the gas-phase dissociative ionization e⁻ + W(CO)4(OH2) → W(CO)3(OH2) + CO⁺ + 2 e⁻ by B2GP-PLYP-D3(BJ)//ωB97X-D3(BJ) (remark: not checked against measurements) → thermochemical onset at 0 K 15.98 eV
fcc Cu(111) roughened by a half-monolayer strip of its own atoms between two straight steps, steps about 13.1 Å apart, 66 Å² surface cell by PBEsol + Boltzmann transport (remark: the same calculation in r2SCAN missed its lab check) → diffuse scattering fraction 1 - p (0 for specular scattering) 0.348, Δρ·d per surface, thick-film limit, averaged over current directions 4.03 μΩ cm nm, thick-film resistivity increase times thickness per surface for current along [10-1], parallel to the steps 2.57 μΩ cm nm, per-surface coefficient of the 1/thickness term in thick-film resistivity along [1-21], across the steps 5.47 μΩ cm nm
gas-phase bond fission of CF3CHFCHF2 yielding CF3CHFCHF + F, parent molecule: 1,1,1,2,3,3-hexafluoropropane by ωB97M-V//ωB97X-D3(BJ) (remark: not checked against measurements) → dissociation energy at 0 K 4.99 eV
perovskite SrTiO3 with 4 Ca for Sr in 8 formula units, one quasi-random cell, (001) film at -2% biaxial strain, space group P42mc, pseudocubic axes a ≤ b by PBEsol (remark: the same calculation in r2SCAN+rVV10 missed its lab check; the perovskite cell's tilts and polarity may come from its cation order; for one orientation of the dopants; the cell is polar, so this may be a frozen ferroelectric's response; r2SCAN+rVV10 missed a lab check of how strain shifts anatase's soft mode; omits the quantum motion that keeps real SrTiO3 non-polar) → soft TO mode frequency for E ∥ a 67 1/cm, soft-mode frequency (E ∥ b) 67 1/cm, soft-mode frequency along the c axis 41 1/cm, soft-mode fraction of the ionic dielectric constant along a 0.37, soft-mode fraction of the ionic dielectric constant along b 0.37, proportion of the ionic dielectric response along c arising from the soft phonon 0.40
Hf1 Si1 (#62), randomly distributed substitutional Si on Hf sites, 6.2 per 100 lattice sites, or 12% of the Hf sites by PBEsol (remark: many defects may have changed form on relaxing; not fully relaxed) → RMS atomic displacement from lattice sites 0.26 angstrom, largest principal strain against the perfect crystal at equal volume (in any cell, uncertain by up to 2 points) 0.8 %
non-crystalline InGaZnO4, O atom (bonded to 1 In, 2 Ga and 1 Zn; 3.18 Å from the defect) at interstitial H (charge +1; as a hydroxyl; nearest metals In at 2.3 Å, Ga at 2.4 Å, In at 2.5 Å, Ga at 2.6 Å and Ga at 2.9 Å) by r²SCAN (remark: such values missed their lab check; a learned potential made the glass) → C_Q(¹⁷O) 3.75 MHz, electric-field-gradient (EFG) asymmetry η 0.68
GeF3-OSiH3 + HF2⁻ reaction (aqueous, Ge-O cleavage, SiGe oxide cluster model), 3 further explicit waters, etchant at 1 mol/L, associative path by PBE0-D3(BJ)/SMD//B3LYP-D4 (remark: this method missed its lab check) → Gibbs free energy of the reactant complex relative to the separated reactants at 25 °C 34.7 kJ/mol, ΔG for forming the first intermediate, an adduct, from the separate reactants at 25 °C -47.1 kJ/mol, Gibbs free energy of TS2 (Ge–F bond formation with H transfer) relative to the separated reactants at 25 °C -33.4 kJ/mol, ΔG of the second intermediate vs. separated reactants (adduct, 25 °C) -73.1 kJ/mol, Gibbs free energy of the third intermediate (adduct) relative to the separated reactants at 25 °C -75.4 kJ/mol, ΔG‡ of TS4 (Ge–O bond scission) measured from the separated reactants at 25 °C -32.0 kJ/mol
gaseous MoCp2Br, name: bromobis(cyclopentadienyl)molybdenum by ωB97M-V without VV10//ωB97X-D3(BJ) → dipole moment 4.64 D
gas-phase reaction HfCl3(NEt2) → HfHCl3 + EtN=CHMe by r2SCAN-D4//PBE0-D3(BJ) (remark: not checked against measurements; the saddle lies below the separated products) → one-step enthalpic barrier at 298 K 163.6 kJ/mol
single interstitial Y atom in a-SiO2, Fermi level at mid-gap by HSE06 on r2SCAN geometries (remark: not checked against measurements; a learned potential made the glass) → preferred charge state 1 e
CH3C(CH)C(CH2)CH3(a) → CH3C(CH)C(CH)CH3(a) + H(a) on the Ru(10-11) facet by rev-vdW-DF2 (remark: this method missed its lab check) → reaction barrier measured from the adsorbed reactant 0.30 eV
α-cristobalite SiO2(101) with 4.9 single silanols per nm², band of the O-H stretch of weakly hydrogen-bonded OH bonded to Si (the higher in wavenumber of 2 such; one mode per cell) at the reacting site before the step O-MoCl4* + H2O → O-MoCl3(OH)* + HCl (earlier: MoCl5 binds at O-H and loses Cl as HCl), 1.6 nm² cell by rev-vdW-DF2 (remark: such values missed their lab check in r2SCAN+rVV10) → harmonic frequency 3540 1/cm
gas-phase dissociative electron attachment e⁻ + InH(NEtMe) → InH⁻ + NEtMe by CCSD(T)//ωB97X-D3(BJ) (remark: not checked against measurements) → thermochemical onset at 0 K 0.82 eV
Rh(C2H4)Cl2(ads) → RhCl2(ads) + C2H4(ads) on Rh(111) by optB88-vdW//rev-vdW-DF2 (remark: this method puts whole depositions too far uphill) → reaction energy with each species adsorbed separately -0.01 eV
corundum (Al2O3), native Al interstitial (Al_i), charge -2, spin 1/2, about C3 symmetry, nucleus: Al with 3 O at 1.80 Å and 1 Al at 2.25 Å, part of the defect, 2.42 Å from the atom with the most spin by PBEsol on HSE06 geometries (remark: the state is in doubt; the isotropic part lacks core polarization) → ²⁷Al Fermi contact coupling A_iso 387 MHz, ²⁷Al anisotropic hyperfine constant b (A∥ = a + 2b) 43.2 MHz
the reaction CH3C(CH2)(CH3)NH2* → CH3C(CH)(CH3)NH2* + H* on Ni(111) by optB88-vdW//rev-vdW-DF2 (remark: the same calculation in rev-vdW-DF2 missed its lab check) → reaction barrier measured from the adsorbed reactant 0.47 eV
F_O in the Pt(111)–m-HfO2(010)–Pt(111) capacitor stack, 2.4 Å from the electrode's outer plane at interface 1, at a site bonded to 2 Hf + 1 Pt, 9.4×10¹³ per cm² by HSE06 (remark: one site in one model; run without spin; only its sign was checked against measurements) → electron Schottky barrier shift (positive if the effective work function rises) -0.14 eV
cubic SiC (3C, F-43m) doped with 7.6×10²⁰ cm⁻³ Al (1.56% of the Si sites), periodic array of neutral dopants, at the undoped r2SCAN lattice, no spin-orbit coupling by r²SCAN (remark: not checked against measurements) → E_VBM − EF of the pure host at equal hole concentration with a homogeneous compensating background charge 0.096 eV
free pair of neutral nickel and mercury atoms, lowest electronic state found by scalar-relativistic r2SCAN → ε_HOMO(R = 0.8 Å) -4.75 eV, ε_HOMO(R = 0.9 Å) -4.45 eV, ε_HOMO(R = 1 Å) -4.67 eV, ε_HOMO(R = 1.1 Å) -4.53 eV, ε_HOMO(R = 1.2 Å) -4.19 eV, ε_HOMO(R = 1.3 Å) -4.22 eV
free-standing ZrO2 slab (parent phase: polar orthorhombic Pca21, orientation: (011), cation layers: 8), polar axis c, with 1 H2O taken up on each face per 38 Å² cell by one-shot HSE06 on r2SCAN+rVV10 orbitals and geometries (remark: this method missed its lab check; it may have no barrier to the lower form; sensitive to the arrangement of H; only metastable; the k-mesh can miss a band edge) → bulk-based ionization potential (IP) of the positive polar face 6.67 eV, IP (bulk VBM, P⁻ surface) 8.60 eV
ordered Hf0.5Zr0.5O2 (#7), N-for-O substitution (N_O), polar orthorhombic phase, Hf and Zr in alternate (001) planes, charge +2, spin 1/2, on the O site with 2 Hf and 1 Zr at a mean 2.11 Å, about C1 symmetry, nucleus: Hf with 7 O at 2.07 to 2.28 Å, 3.1 Å from the atom with the most spin by PBEsol on HSE06 geometries → local spin population from Voronoi analysis 0.010 electrons
Mo(110)-(2×1)-O (θ = 1/2, 3-fold hollow sites), surface Mo atom (bonded to O and 10 Mo, and to F of the adsorbate; 1.1 Å below the adsorbate-free surface's top heavy atom) beside intact adsorbed SiF4, coverage 0.89 per nm² by r2SCAN on r2SCAN+rVV10 geometries (remark: partly dissociated, with a bond stretched by over 18%; at best metastable, as a reacted form is lower) → ground-state partial charge on Mo from Bader analysis 0.50 e, Mo Bader charge (core-hole state, incl. hole charge) 0.07 e
amorphous 2:1:3 indium-gallium-zinc oxide, In atom (bonded to 6 O at 2.11 to 2.52 Å), defect-free, quenched sample 1 by LAK on r2SCAN geometries (remark: such values missed their lab check, which had only other elements; a learned potential made the glass; the sign means little, as η is near 1) → ¹¹⁵In quadrupole coupling C_Q (eQV_zz/h) -184 MHz
diamond cubic Si (#227), H-Ge pair (H_i–Ge_Si), net spin 1 μB at charge 0 and 0 μB at charge -1, in a metastable form at charge 0 by DD-r2SCAN (remark: one charge is never the lowest (negative U); such values missed their lab check) → vertical emission energy for radiative capture of an electron by the defect in charge state 0 0.56 eV, vertical photoionization energy for electron emission from charge state -1 0.83 eV, vertical emission energy for radiative hole capture at charge state -1 0.31 eV, vertical photoionization energy for hole emission from charge state 0 0.59 eV
Ga,Sc-codoped polar orthorhombic (Pca2_1) ZrO2 with Ga on 3.12% and Sc on 3.12% of the cation sites and compensating vacancies on 1.56% of the O sites, stress-free, one quasi-random Zr30GaScO63 cell by HSE06 on r2SCAN+rVV10 geometries (remark: not checked against measurements) → computed band gap Eg (counting any defect levels) 5.07 eV
ethylenediamine-assisted hydrolysis of the Si–O bond in Si(OH)3-OSi(OH)3 (SiO2 cluster model) in aqueous solution, 3 further explicit waters, etchant at 1 mol/L, an alternative to the lowest path found, associative path by PBE0-D3(BJ)/SMD//B3LYP-D4 (remark: this method missed its lab check) → Gibbs free energy barrier at 25 °C (largest rise from the reactants or any preceding minimum) 53.5 kJ/mol
Lu2Ni3Si5 (Ibam), r2SCAN structure, axes c < a < b by PBEsol → average Fermi velocity 5.21 ×10⁵ m/s
4H-SiC, B-B pair (B_C–B_C), 4H polytype, charge +1, spin 1/2, on the quasi-cubic site of C and the quasi-cubic site of C, about C1 symmetry, nucleus: B with 4 Si at 1.94 to 2.12 Å, part of the defect and with the most spin by HSE06 (remark: probably depends on the cell's size; in a test radical the isotropic part was over 25% off the all-electron value) → boron-11 hyperfine tensor eigenvalue closest to zero -3.18 MHz, middle ¹¹B hyperfine tensor eigenvalue (ordered by magnitude) -4.22 MHz, boron-11 HFC principal value (largest in magnitude) 29.7 MHz, core spin-polarisation contribution to the ¹¹B Fermi contact term -14.1 MHz
N1 Ta1 (#187), unsupported 1.3-nm-thick nanosheet with (0001) faces, made, 9 atomic layers, both faces Ta-terminated by PBEsol on rescaled r2SCAN geometries (remark: not checked against measurements) → excess energy with respect to bulk at 0 K with metallic tantalum as the reference for surplus atoms 0.350 eV/atom, excess energy normalised by nominal surface area (T = 0 K, extra atoms referred to tantalum metal) 3.41 J m-2
gas-phase dissociative electron attachment e⁻ + AlMe2(nPr) → AlMe2⁻ + nPr by CCSD(T)//ωB97X-D3(BJ) (remark: not checked against measurements) → thermochemical onset at 0 K 2.37 eV
amorphous oxide of Ga and Zn in the atomic ratio 2:1, Zn atom (bonded to 4 O at 1.90 to 1.99 Å), defect-free, quenched sample 1 by r²SCAN (remark: such values missed their lab check; a learned potential made the glass) → ⁶⁷Zn NQCC (C_Q) 18.8 MHz, electric-field-gradient (EFG) asymmetry η 0.65
N_O defect in a-In-Zn-O (In/Zn = 1/2), at an O site originally bonded to Zn at 1.93 Å, Zn at 2.07 Å, Zn at 2.07 Å, Zn at 2.15 Å, Zn at 2.16 Å, Fermi level at the conduction band minimum, against ½N2 and ½O2 by r²SCAN (remark: a learned potential made the glass; not checked against measurements, and a related check on crystals missed; a single hole may be bound too weakly; one site in one model) → E_f (q = 0) 4.25 eV